Formula, Symmetry, Case, Method, Remark, Result
monoclinic In3GaAl2P6, "Pm, monoclinic", "neutral P vacancy (site 5 of 6), 24-atom cell", LAK, doubtful, calculated maximum bandgap in the neighbourhood of the Fermi energy 0.364 eV
(11-20) trigonal MgZn3Te4 surface, "P3m1, trigonal", 10.8 Å film, r²SCAN, -, ionization energy 5.6 eV
(10-10) trigonal Sc3RhCu2 surface, "P-3m1, trigonal", 11.8 Å film, r²SCAN, -, mean nearest-neighbour distance 2.686 Å; film thickness t from the outermost nuclear positions 10.52 Å; closest atom–atom distance 2.551 Å
tetragonal Mn3SiC, "I4/mcm, tetragonal", -, BEEF-vdW, doubtful: it includes the strain energy of another functional's geometry, formation enthalpy -0.3 eV atom⁻¹
platinum, -, -, SCAN, -, density of electronic states g(E) within roughly 0.4 eV on either side of the Fermi level 1.475 states/eV per atom
ScNi2Ge3, I4/mmm, -, PBEsol, -, bulk elastic modulus 126 GPa
β-distrontium silicate, -, "Nb-for-Si substitution, 1 in 4", r²SCAN, -, ΔE_sub 3.0 eV
TiFe2Ir, F-43m, "neutral Fe vacancy (next to 4 Fe and 4 Ti), 32-atom cell", PBEsol+DMFT, -, max. long-lived d moment (PM state) 2.578 μ_B; largest equal-time local magnetic moment of any d shell 2.799 μ_B
orthorhombic In7P4As2Sb, "Imm2, orthorhombic", "Sn-for-In substitution (site 6 of 7), 1 in 14", LDA, doubtful: it includes the strain energy of another functional's geometry, ΔE_sub 1.0 eV
Ca4In2O, I41/amd, "Pb substituting for Ca (13-fold site), 1 in 16", PBEsol, -, density of electronic states g(E) within roughly 0.4 eV on either side of the Fermi level 0.374 states/eV per atom
(100) tetragonal Rb2N3I surface, "P4/mbm, tetragonal", 6.2 Å film, PBEsol, -, electron affinity χ 1.5 eV
(010) orthorhombic Au2CuSn3 surface, "Cmcm, orthorhombic", 11.2 Å film, r²SCAN, -, density of electronic states g(E) within roughly 0.2 eV on either side of the Fermi level 0.467 states/eV per atom
(100) tetragonal SnZn2Sb2 surface, "I4cm, tetragonal", 8.3 Å film, BLYP, doubtful: it includes the strain energy of another functional's geometry, surface energy γ 0.1 J m-2
Ta2W3Mo3, Pmm2, "Nb substituting for Mo (next to 4 Mo, 2 Ta and 2 W), 1 in 12", r²SCAN, -, ΔE_sub -0.1 eV
A15 Mo3Ge, Pm-3n, "Sb substituting for Ge, 1 in 8", rev-vdW-DF2, doubtful: it includes the strain energy of another functional's geometry, ΔE_sub 1.2 eV
trigonal BaLaAu2Zn2, "P-3m1, trigonal", "In-for-Zn substitution, 1 in 8", r2SCAN+SOC, -, density of electronic states g(E) within roughly 0.4 eV on either side of the Fermi level 0.681 states/eV per atom